DFT results

At the MACE-MPA-0 (machine-learned potential) level, ordered NbAs0.5P0.5 (space group P-6m2) shows a Hill-averaged shear modulus GH of 111.6 GPa, a Hill Young's modulus EH of 278.4 GPa, a stiffness matrix element C11 of 269.4 GPa, a stiffness matrix element C12 of 101.5 GPa, a stiffness matrix element C13 of 131.9 GPa and a stiffness matrix element C33 of 442.1 GPa.

At the EAM (force field) level, Fe2Co3Pt3 (space group P-4m2) shows a Hill-averaged shear modulus GH of 54.32 GPa, a Hill Young's modulus EH of 149.6 GPa, a stiffness matrix element C11 of 242.4 GPa, a stiffness matrix element C12 of 185.0 GPa, a stiffness matrix element C13 of 184.9 GPa and a stiffness matrix element C33 of 229.5 GPa.